Compound  Symmetry  Case  Theory  Remark  Shear modulus G at small strain [GPa]
Pd2Al3  P-3m1  D513 structure, in shear on (0001) along [-12-10], other stresses relaxed  r2SCAN  the indices depend on the axes' setting, which may be turned 180° about c from the usual one  73
TiAl  P4/mmm  L10 structure, in shear on (001) along [100], other stresses relaxed  r2SCAN  -  124
CeO2  Fm-3m  fluorite-type structure, in shear on (001) along [100], other stresses relaxed  r2SCAN  -  55